Within HSE06 hybrid DFT, a tantalum-on-aluminum substitution in wurtzite aluminium nitride in P63mc (charge +1, spin 1/2, about Cs symmetry, nucleus: Al with 4 N at 1.87 to 1.91 Å, 3.03 Å from the atom with the most spin) is found to have a spin density integrated over the atom's Voronoi cell of 0.011 electrons, a s-orbital spin population in the atom's PAW sphere of 0.004 electrons, a p-orbital spin population in the atom's PAW sphere of 0.001 electrons and a d-projected spin magnetization within the atom's PAW sphere of 0.003 electrons. the reaction SiH2I2* → SiH2I* + I* on Co/Si-terminated CoSi(100) precovered with 20.5 Co per nm² (1.17 nm² cell) was studied in rev-vdW-DF2 (remark: further bonds break past the saddle), where its length of the breaking Si-I bond in the transition state equals 2.68 angstrom, its imaginary frequency of the transition state (magnitude, rigid slab) equals 122 cm-1, its net charge on the adsorbate at the saddle point (Bader partitioning) equals -0.01 e and its change in forward activation energy on including zero-point energy equals -0.04 eV. One impact of a neutral 25 eV Xe atom on surface obtained by adding 10.2 Cl atoms per nm² to pristine Si(100) with tilted dimers in p(2×2) order (θi = 0°, b = 1.55 Å from Cl at −0.7 Å and 1.81 Å from Cl at −1.9 Å relative to the top, T_slab = 0 K, depth positive below the host's top atom and negative above) was studied in r²SCAN molecular dynamics (remark: one trajectory, not a mean), where its kinetic energy of the target slab 1.3 fs into the simulation equals 0.00 eV, its kinetic energy of the target slab 11.6 fs into the simulation equals 0.00 eV, its kinetic energy of the target slab 22.3 fs into the simulation equals 0.01 eV, its kinetic energy of the target slab 33.3 fs into the simulation equals 0.19 eV, its kinetic energy of the target slab 44.9 fs into the simulation equals 1.86 eV and its kinetic energy of the target slab 57.9 fs into the simulation equals 5.34 eV. A defect pair of a sulfur-on-arsenic substitution and a missing gallium atom in zinc-blende gallium monoarsenide in F-43m (charge -1, spin 1/2, about Cs symmetry, nucleus: As with 4 Ga at 2.45 to 2.50 Å, 4.17 Å from the atom with the most spin, mean of 2 alike) was studied in HSE06 hybrid DFT (remark: the isotropic part lacks core polarization; in a test radical the isotropic part was over 25% off the all-electron value), where its ⁷⁵As isotropic hfcc equals 19.5 MHz and its ⁷⁵As dipolar hyperfine coupling A_dip (A∥ = A_iso + 2A_dip) equals 16.2 MHz. A manganese-on-aluminum substitution in luzonite Ga3AlAs4 in P-43m (ordered alloy, under the most favorable growth conditions for the defect, Δμ_Mn = -1.03 eV and Δμ_Al = -1.25 eV relative to the elemental phases) was studied in r²SCAN with HSE06 band edges (remark: not checked against measurements), where its formation energy at the VBM for charge state +1 equals 1.28 eV, its formation energy at the VBM for charge state -1 equals 1.44 eV and its energy of defect formation with the Fermi level at the gap centre equals 0.60 eV. the reaction Hf(MeCp)(CH3)* → Hf(MeCp)* + CH3* on Hf/N-terminated HfN(100) was studied in harmonic transition-state theory on rev-vdW-DF2 (remark: this method missed its lab check on barriers), where its log10 of the rate constant of the forward reaction in s⁻¹ at 200 °C equals -1.0, its log10 of the rate constant of the forward reaction in s⁻¹ at 300 °C equals 1.4, its log10 of the rate constant of the forward reaction in s⁻¹ at 400 °C equals 3.1 and its log10 of the backward rate constant in site⁻¹ s⁻¹ at 300 °C and unit coverages equals 7.6. Within LAK on r²SCAN geometries, ZnTe (F-43m) with Al on 6.25% of the Zn sites (1.1×10²¹ cm⁻³) (periodic array of neutral dopants, at the undoped r2SCAN+rVV10 lattice, no spin-orbit coupling) (remark: not checked against measurements; the sampled k-points may miss some valleys) is found to have an EF − EC (undoped host with the same number of electrons in jellium) of 0.570 eV. The reaction Se-Se + H2 → Se-H + H-Se of one molecule with one Se-Se bond in amorphous As2Se3 (at one 2.37 Å bond picked for a low transition state, with the attacked Se bonded to 1 Se and 1 As, and the leaving Se to 1 Se and 1 As at an angle of 86° to the bond) was studied in r²SCAN+rVV10 (remark: this method missed its lab check on reaction energies; a learned potential made the glass), where its ΔGr (T = 25 °C, pi = 1 bar for every gas) equals 0.48 eV, its ΔGr (T = 400 °C, pi = 1 bar for every gas) equals 0.93 eV and its ΔGr (T = 900 °C, pi = 1 bar for every gas) equals 1.53 eV. gaseous CH2=NH (name: methanimine) was studied in binary-encounter-Bethe (BEB) theory on G0W0 levels//ωB97X-D3(BJ) (remark: this method missed its lab check), where its maximum of the total ionization cross section σ_ion(E) for electron collisions equals 4.87 Å². Within HSE06 on r²SCAN geometries, an H atom (of a hydroxyl; nearest O at 0.976 and 1.85 Å; its O has Zn at 1.96 Å (which has 4 O), Zn at 2.00 Å (4 O), Zn at 2.21 Å (5 O)) at interstitial H (charge -1; as a hydroxyl; nearest metals Zn at 2.3 Å, Zn at 2.5 Å, Zn at 2.5 Å, Zn at 2.5 Å and In at 2.8 Å) in a-In-Zn-O (cation ratio In:Zn = 1:5) (remark: such values missed their lab check, which had only other elements; a learned potential made the glass; it may ionize in a larger cell; metals trap two of the electrons, and in HSE06 such forms are almost never as stable as charge +1; includes a lasting rearrangement of the glass) is found to have a ²H QCC (C_Q) of 0.259 MHz and an EFG tensor asymmetry of 0.06. A Ni atom (in C3NiO3; bonded to 3 C, and to O of the surface) of the adsorbed product of the step Ni(CO)4 → Ni(CO)3* + CO on hydroxylated α-cristobalite SiO2(101) (single silanols, 4.9 OH/nm²) (adsorbate coverage of 0.61 per nm²) was studied in r²SCAN ΔSCF on r²SCAN+rVV10 geometries (remark: its lab check passed, but had no case like this; its calibration, in a metal, may not carry over; the product may have lower forms; less sure for a transition metal in a compound), where its binding energy Eb of the nickel 2p3/2 level with respect to the vacuum level of the surface without adsorbates (calibrated to one measured line) equals 860.19 eV. gaseous Cu(MeCp)2 (name: bis(methylcyclopentadienyl)copper) was studied in r²SCAN-D4//ωB97X-D3(BJ) (remark: not checked against measurements), where its vertical ionization energy equals 6.68 eV, its EA_v equals 1.35 eV and its electron affinity (adiabatic) equals 1.72 eV.